Formula, Case, Functional, Remark, Result
"bare, unpassivated NiSi(010) (space group No. 62, Pnma setting, b shortest)", "surface Ni atom (bonded to 4 Si, and to C of the adsorbate; level with the adsorbate-free surface's top heavy atom) beside reacted CF3COOH (split into OH (on Si) and C2F3O (on Ni and Si)), surface coverage 0.89 nm⁻²", PBEsol ΔSCF on r2SCAN+rVV10 geometries, "its lab check passed, but had no case like this; the thin slab distorts; the surface is metastable, as it has a lower form; its calibration, in a metal, may not carry over; other products may be lower", Ni 2p3/2 XPS peak position on a Fermi-referenced binding-energy scale calibrated with one measured line 852.99 eV
bare NiAl(110), "surface Ni atom (bonded to 6 Al and 4 Ni, and to Mg of the adsorbate; 0.1 Å below the adsorbate-free surface's top heavy atom; one of 2 alike) beside intact adsorbed MgCp2, coverage 1.08 per nm²", RPBE ΔSCF on r2SCAN+rVV10 geometries, "its lab check passed, but had no case like this; partly dissociated, with a bond stretched by over 18%", Ni 2p3/2 XPS peak position on a Fermi-referenced binding-energy scale calibrated with one measured line 852.68 eV; Ni 2p3/2 chemical shift referenced to the substrate's own Ni 2p3/2 line -0.19 eV